Relaxed structures from a DFT study of one Sc atom on free-standing monolayer 1H-MoSe2 with two Se vacancies, one in each face and as close as they can be

They can include metastable forms and reference structures, such as a clean host or a free molecule. Learned potentials proposed many of the starting structures, and made any amorphous part.

A slab (Mo27ScSe52, net moment 1 μB), relaxed in r2SCAN+rVV10:
80
Lattice="14.8664 8.5831 0 -14.8664 8.5831 0 0 0 17" pbc="T T F"
Se -1.601 2.816 6.642
Se -1.649 14.348 6.623
Se 1.657 14.343 6.619
Se 1.596 2.798 6.651
Se 4.933 2.846 6.687
Se -9.924 5.733 6.68
Se -6.61 5.721 6.689
Se -3.3 5.703 6.681
Se 0.001 5.721 6.671
Se 3.297 5.697 6.683
Se 6.61 5.72 6.69
Se 9.928 5.735 6.683
Se -11.693 8.583 6.668
Se -8.309 8.59 6.693
Se -4.97 8.583 6.69
Se -1.659 8.585 6.677
Se 1.659 8.583 6.678
Se 4.969 8.58 6.691
Se 8.308 8.59 6.694
Se 11.686 8.583 6.665
Se -6.616 11.443 6.688
Se 0 11.448 6.663
Se 6.616 11.441 6.687
Se 9.93 11.43 6.685
Se -3.297 11.456 6.678
Se 3.3 11.453 6.678
Mo 0.01 15.356 8.221
Mo -1.44 0.92 8.29
Mo 1.423 0.898 8.305
Mo -6.596 3.809 8.344
Mo -3.277 3.782 8.33
Mo -0.003 3.795 8.317
Mo 3.272 3.776 8.333
Mo 6.595 3.808 8.345
Mo -8.276 6.678 8.341
Mo -4.952 6.667 8.342
Mo -1.65 6.671 8.331
Mo 1.65 6.67 8.332
Mo 4.951 6.664 8.343
Mo 8.277 6.678 8.342
Mo -9.988 9.534 8.34
Mo -6.633 9.535 8.345
Mo -3.306 9.546 8.338
Mo 0 9.542 8.33
Mo 3.306 9.544 8.338
Mo 6.632 9.534 8.346
Mo 9.986 9.537 8.34
Mo -4.949 12.407 8.336
Mo -1.626 12.426 8.316
Mo 1.629 12.424 8.316
Mo 4.951 12.405 8.335
Mo -3.251 15.274 8.315
Mo 3.255 15.27 8.314
Se -1.585 2.772 9.981
Se 1.576 2.764 9.983
Se 4.925 2.848 9.993
Se -4.928 2.852 9.992
Se -6.612 5.723 9.997
Se -3.29 5.697 9.989
Se -0.001 5.709 9.98
Se 3.288 5.693 9.99
Se 6.612 5.721 9.998
Se -11.748 8.585 9.985
Se -8.311 8.588 9.993
Se -4.963 8.584 9.993
Se -1.653 8.584 9.988
Se 1.653 8.583 9.988
Se 4.962 8.582 9.993
Se 8.311 8.589 9.994
Se 11.748 8.592 9.989
Se -6.609 11.447 9.997
Se 6.608 11.446 9.997
Se -3.282 11.468 9.983
Se 0.001 11.455 9.977
Se 3.284 11.467 9.983
Se -4.919 14.322 9.98
Se 4.922 14.32 9.98
Se -1.569 14.398 9.968
Se 1.574 14.396 9.965
Sc -0.07 16.922 10.381

A slab (Mo27ScSe52, net moment 1 μB), relaxed in r2SCAN+rVV10:
80
Lattice="14.8664 8.5831 0 -14.8664 8.5831 0 0 0 17" pbc="T T F"
Se 1.607 2.843 6.625
Se -11.66 8.58 6.649
Se -1.662 14.346 6.62
Se 1.62 14.375 6.638
Se -4.932 2.847 6.684
Se -1.59 2.769 6.66
Se 4.94 2.854 6.672
Se -9.938 5.738 6.682
Se -6.612 5.719 6.687
Se -3.295 5.688 6.683
Se -0.005 5.718 6.67
Se 3.298 5.714 6.674
Se 6.605 5.727 6.68
Se 9.915 5.73 6.672
Se -8.3 8.59 6.685
Se -4.966 8.575 6.687
Se -1.66 8.583 6.678
Se 1.653 8.59 6.676
Se 4.962 8.592 6.686
Se 8.3 8.592 6.685
Se 11.686 8.58 6.664
Se -6.616 11.44 6.678
Se 6.61 11.448 6.686
Se -3.302 11.453 6.674
Se -0.003 11.455 6.666
Se 3.283 11.47 6.681
Mo -0.055 15.385 8.241
Mo -1.427 0.844 8.315
Mo 1.485 0.941 8.258
Mo -6.597 3.809 8.342
Mo -3.267 3.765 8.333
Mo 0.009 3.789 8.313
Mo 3.283 3.789 8.32
Mo 6.596 3.813 8.334
Mo -8.28 6.68 8.337
Mo -4.951 6.66 8.34
Mo -1.651 6.668 8.331
Mo 1.647 6.674 8.327
Mo 4.949 6.674 8.336
Mo 8.269 6.68 8.333
Mo -9.976 9.545 8.328
Mo -6.629 9.534 8.338
Mo -3.308 9.544 8.335
Mo -0.004 9.545 8.33
Mo 6.627 9.54 8.34
Mo 9.979 9.532 8.334
Mo 3.298 9.554 8.336
Mo -4.956 12.404 8.328
Mo -1.638 12.426 8.316
Mo 1.615 12.44 8.322
Mo 4.943 12.412 8.335
Mo -3.269 15.264 8.312
Mo 3.247 15.288 8.315
Se -1.567 2.74 9.979
Se -4.926 2.845 9.989
Se 1.596 2.774 9.972
Se 4.933 2.86 9.983
Se -9.953 5.745 9.978
Se -6.614 5.722 9.994
Se -3.288 5.686 9.988
Se -0.001 5.705 9.976
Se 3.29 5.702 9.982
Se 6.607 5.726 9.989
Se 9.931 5.734 9.976
Se -11.726 8.606 9.984
Se -8.306 8.592 9.986
Se -4.963 8.579 9.989
Se -1.656 8.582 9.987
Se 1.649 8.586 9.987
Se 4.958 8.59 9.988
Se 8.303 8.588 9.988
Se 11.726 8.575 9.978
Se -6.612 11.446 9.989
Se 6.605 11.45 9.993
Se -3.292 11.466 9.981
Se -0.009 11.46 9.979
Se 3.274 11.476 9.982
Se -1.594 14.395 9.967
Se 1.556 14.418 9.978
Sc 0.236 16.987 10.38

A slab (Mo27ScSe52, net moment 1 μB), relaxed in r2SCAN+rVV10:
80
Lattice="14.8664 8.5831 0 -14.8664 8.5831 0 0 0 17" pbc="T T F"
Se -1.606 2.812 6.641
Se 1.602 2.81 6.642
Se -11.598 8.576 6.621
Se 11.595 8.577 6.621
Se -4.946 2.875 6.668
Se 4.943 2.875 6.668
Se -9.919 5.743 6.669
Se -6.601 5.741 6.676
Se -3.292 5.711 6.682
Se -0.001 5.714 6.681
Se 3.289 5.71 6.681
Se 6.599 5.741 6.676
Se 9.917 5.743 6.669
Se -8.269 8.604 6.673
Se -4.945 8.604 6.685
Se -1.648 8.605 6.685
Se 1.646 8.605 6.685
Se 4.943 8.604 6.685
Se 8.266 8.604 6.673
Se -6.605 11.462 6.678
Se -3.278 11.495 6.683
Se -0.001 11.494 6.683
Se 3.276 11.495 6.683
Se 6.603 11.462 6.678
Se -1.598 14.433 6.661
Se 1.598 14.432 6.66
Mo -13.305 9.432 8.247
Mo 13.299 9.438 8.247
Mo -6.602 3.83 8.331
Mo -3.283 3.781 8.324
Mo -0.002 3.774 8.313
Mo 3.28 3.78 8.323
Mo 6.6 3.829 8.331
Mo -11.583 6.722 8.311
Mo -8.265 6.695 8.327
Mo -4.944 6.684 8.336
Mo -1.647 6.68 8.335
Mo 1.644 6.679 8.335
Mo 4.942 6.683 8.336
Mo 8.262 6.695 8.327
Mo 11.582 6.724 8.31
Mo -9.944 9.556 8.317
Mo -6.613 9.554 8.334
Mo -3.293 9.574 8.339
Mo -0.001 9.572 8.341
Mo 3.291 9.573 8.339
Mo 6.61 9.554 8.334
Mo 9.941 9.556 8.317
Mo -4.949 12.427 8.331
Mo 4.947 12.426 8.331
Mo -1.626 12.48 8.332
Mo 1.624 12.479 8.332
Mo 0.002 15.533 8.313
Se -1.598 2.739 9.98
Se 1.595 2.736 9.979
Se -4.946 2.866 9.979
Se 4.943 2.866 9.979
Se -6.608 5.741 9.987
Se -3.291 5.702 9.983
Se -0.001 5.697 9.976
Se 3.288 5.701 9.983
Se 6.606 5.74 9.987
Se -9.93 5.755 9.975
Se 9.928 5.755 9.975
Se -11.67 8.606 9.967
Se -8.285 8.605 9.98
Se -4.95 8.604 9.988
Se -1.649 8.601 9.993
Se 1.647 8.6 9.993
Se 4.947 8.603 9.987
Se 8.282 8.604 9.98
Se 11.666 8.606 9.968
Se -6.606 11.465 9.987
Se -3.279 11.501 9.986
Se -0.001 11.501 9.988
Se 3.277 11.501 9.987
Se 6.603 11.464 9.987
Se -1.584 14.469 9.976
Se 1.583 14.467 9.977
Sc -0.002 0.32 10.379

A slab (Mo27ScSe52, net moment 1 μB), relaxed in r2SCAN+rVV10:
80
Lattice="14.8664 8.5831 0 -14.8664 8.5831 0 0 0 17" pbc="T T F"
Se 3.284 5.954 6.746
Se -8.077 8.434 6.743
Se 11.441 8.421 6.744
Se 1.646 3.038 6.82
Se -6.535 5.628 6.839
Se 6.538 5.703 6.845
Se -0.011 5.821 6.802
Se -11.465 8.533 6.806
Se -4.898 8.509 6.847
Se -1.661 8.602 6.84
Se 8.203 8.552 6.838
Se 1.614 8.695 6.84
Se 4.927 8.672 6.843
Se -6.661 11.379 6.844
Se -3.349 11.428 6.836
Se -0.046 11.513 6.844
Se 3.246 11.544 6.848
Se 6.614 11.451 6.84
Se -5.074 14.221 6.834
Se -1.769 14.322 6.798
Se -1.494 2.536 6.91
Se -3.24 5.6 6.855
Se -9.995 11.386 6.907
Se 9.972 11.359 6.85
Se 4.945 14.304 6.864
Se 1.448 14.489 6.88
Sc 0.566 0.979 8.501
Mo -3.215 3.662 8.5
Mo -0.01 3.995 8.501
Mo 3.258 4.242 8.5
Mo -8.171 6.611 8.5
Mo -4.893 6.585 8.5
Mo 8.179 6.641 8.5
Mo -1.642 6.685 8.5
Mo 1.634 6.788 8.5
Mo 4.916 6.758 8.5
Mo 12.989 9.086 8.5
Mo -9.586 9.242 8.5
Mo -6.568 9.45 8.5
Mo 9.871 9.449 8.5
Mo -3.303 9.528 8.5
Mo -0.039 9.605 8.5
Mo 3.264 9.631 8.5
Mo 6.59 9.558 8.5
Mo -11.82 10.338 8.5
Mo -5.027 12.332 8.5
Mo 8.309 12.328 8.5
Mo -8.293 12.372 8.5
Mo -1.726 12.41 8.5
Mo 4.951 12.41 8.5
Mo 1.569 12.505 8.5
Mo -3.441 15.163 8.5
Mo 3.238 15.256 8.5
Mo -0.36 15.39 8.5
Se -1.495 2.536 10.092
Se -3.24 5.6 10.145
Se -9.995 11.385 10.093
Se 4.945 14.304 10.137
Se 1.448 14.489 10.121
Se 1.647 3.039 10.181
Se -6.535 5.628 10.161
Se 6.538 5.703 10.155
Se -0.011 5.821 10.199
Se -11.465 8.534 10.195
Se -4.898 8.509 10.154
Se -1.661 8.602 10.16
Se 8.203 8.552 10.162
Se 1.615 8.695 10.16
Se 4.927 8.672 10.157
Se -6.661 11.379 10.156
Se -3.349 11.428 10.164
Se 9.972 11.359 10.15
Se -0.046 11.513 10.156
Se 3.246 11.543 10.152
Se 6.614 11.451 10.16
Se -5.074 14.221 10.166
Se -1.769 14.322 10.203
Se 3.284 5.954 10.254
Se -8.077 8.434 10.257
Se 11.441 8.421 10.256

A slab (Mo27ScSe52, net moment 1 μB), relaxed in r2SCAN+rVV10:
80
Lattice="14.8664 8.5831 0 -14.8664 8.5831 0 0 0 17" pbc="T T F"
Se -1.727 3.291 6.628
Se 1.885 14.19 6.666
Se 4.871 2.84 6.844
Se -4.959 2.927 6.847
Se -9.838 5.709 6.838
Se 6.559 5.715 6.845
Se 9.813 5.697 6.763
Se -6.599 5.773 6.844
Se -0.002 5.838 6.832
Se -3.36 5.924 6.819
Se -11.704 8.537 6.848
Se 4.971 8.542 6.838
Se -8.319 8.61 6.843
Se 1.664 8.611 6.838
Se 8.293 8.596 6.85
Se -4.992 8.702 6.833
Se -1.665 8.68 6.84
Se 3.382 11.383 6.825
Se 6.632 11.43 6.841
Se -6.66 11.473 6.843
Se 0.04 11.475 6.843
Se 1.482 2.665 6.913
Se 3.245 5.663 6.85
Se 11.668 8.566 6.85
Se -3.277 11.544 6.852
Se -1.527 14.468 6.853
Sc -1.903 1.706 8.501
Mo 3.206 3.73 8.499
Mo -6.609 3.846 8.499
Mo 6.539 3.81 8.499
Mo -0.038 3.958 8.5
Mo -3.409 4.066 8.5
Mo 4.912 6.643 8.499
Mo 11.338 6.561 8.499
Mo -8.247 6.7 8.499
Mo 1.642 6.722 8.499
Mo 8.241 6.663 8.499
Mo -4.986 6.819 8.499
Mo -1.675 6.788 8.499
Mo -13.426 9.201 8.5
Mo -10 9.523 8.499
Mo 3.345 9.512 8.499
Mo 6.619 9.515 8.499
Mo -6.664 9.585 8.499
Mo -3.323 9.636 8.499
Mo 0.012 9.585 8.499
Mo 9.928 9.603 8.499
Mo 1.755 12.327 8.499
Mo -4.992 12.444 8.499
Mo 4.993 12.377 8.499
Mo -1.588 12.464 8.499
Mo 0.5 14.903 8.499
Mo 3.354 15.2 8.499
Mo -1.259 16.405 8.5
Se 1.483 2.665 10.086
Se 3.245 5.663 10.148
Se 8.293 8.596 10.149
Se 11.668 8.565 10.149
Se -3.277 11.544 10.147
Se -1.527 14.468 10.146
Se 4.872 2.84 10.155
Se -4.959 2.927 10.152
Se -9.838 5.708 10.161
Se 6.559 5.715 10.153
Se 9.813 5.697 10.236
Se -6.599 5.773 10.155
Se -0.002 5.839 10.166
Se -3.36 5.924 10.18
Se -11.704 8.537 10.151
Se 4.971 8.542 10.16
Se -8.319 8.61 10.156
Se 1.664 8.612 10.16
Se -4.992 8.702 10.165
Se -1.665 8.68 10.158
Se 3.382 11.383 10.173
Se 6.632 11.43 10.157
Se -6.66 11.473 10.155
Se 0.04 11.475 10.155
Se 1.885 14.19 10.332
Se -1.727 3.292 10.372
